First-principles data

Sr3Ca5Ni2S12 in R32, No. 155 by HSE06 → conduction-band effective mass 0.50 m0
BaSr3Bi2S in I4mm, No. 107 by r2SCAN+SOC → conduction-band effective mass 0.26 m0
Sn2SiSe2S2 in Cm by HSE06 (remark: doubtful: the cells may differ in a second way, such as a distortion that only some of them made, so their differences needn't come from the stated change) → conduction-band effective mass 0.50 m0
InGeS3 in P-31m, No. 162 by r2SCAN+D3(BJ)-ATM → conduction-band effective mass 0.21 m0